Calculated properties

r2SCAN gives RbNaPuO3 (P21/m) a Pu–O nearest-neighbor distance of 2.05 Å, a Na–O nearest-neighbor distance of 2.36 Å and a Rb–O nearest-neighbor distance of 2.76 Å.